Calculations on Sr4ZrN4 in P-1 with r2SCAN shifted to the HSE06 gap yield a refractive index for 589 nm light polarised at an angle of 32° to the a-axis of 2.52, a refractive index for 589 nm light polarised at an angle of 58° to the a-axis of 2.55 and a refractive index at 589 nm in a direction 43° from the b axis of 2.64.

With r2SCAN+rVV10 shifted to the HSE06 gap, we obtain for C15H19CoO in P-1 a refractive index at 589 nm in a direction 32° from the b axis of 1.73, a n(589 nm) at 28° from c of 1.79 and a refractive index for 589 nm light polarised at an angle of 16° to the a-axis of 1.98.

With r2SCAN shifted to the HSE06 gap, we obtain for Li2Hg2IrO6 in C2/m a refractive index for 589 nm light polarised at an angle of 5° to the a-axis of 1.42, a refractive index at 589 nm in a direction 18° from the b axis of 2.35 and a n(589 nm) at 37° from c of 2.52.

Calculations on C6H5IN2O2 in P-1 with r2SCAN+rVV10 shifted to the HSE06 gap yield a refractive index at 589 nm in a direction 18° from the b axis of 1.65, a n(589 nm) at 49° from c of 2.18 and a n(589 nm) at 45° from c of 2.66.

With r2SCAN+rVV10 shifted to the HSE06 gap, we obtain for C15H7F3N2OS in P-1 a refractive index at 589 nm in a direction 45° from the b axis of 1.64, a n(589 nm) at 47° from c of 1.82 and a refractive index for 589 nm light polarised at an angle of 27° to the a-axis of 2.06.

Calculations on Ag2CdSiSeS3 in Cm with r2SCAN shifted to the HSE06 gap yield a n (E ∥ b, λ = 589 nm) of 2.62, a n(589 nm) at 12° from c of 2.63 and a refractive index for 589 nm light polarised at an angle of 22° to the a-axis of 2.71.

Calculations on CuSe6F2 in P-1 with r2SCAN+rVV10 shifted to the HSE06 gap yield a refractive index for 589 nm light polarised at an angle of 5° to the a-axis of 2.25, a refractive index at 589 nm in a direction 25° from the b axis of 2.71 and a n(589 nm) at 36° from c of 3.72.

Calculations on C12H24CoN18O10 in P-1 with r2SCAN+rVV10 shifted to the HSE06 gap yield a refractive index at 589 nm in a direction 17° from the b axis of 1.44, a refractive index for 589 nm light polarised at an angle of 50° to the a-axis of 1.74 and a n(589 nm) at 35° from c of 1.95.